## low-density amorphous InGaZnO4 (5.53 g/cm³), O atom (bonded to 1 In, 1 Ga and 2 Zn; 3.26 Å from the defect) at an O vacancy (charge 0; the missing O was bonded to 2 In, 1 Ga and 1 Zn; nearest metals Zn at 1.5 Å, Ga at 1.6 Å, In at 2.3 Å, In at 2.6 Å and Zn at 3.8 Å)
r²SCAN results
remark: such values missed their lab check; a learned potential made the glass; the sign means little, as η is near 1
¹⁷O C_Q: -3.79 MHz
EFG tensor asymmetry: 0.90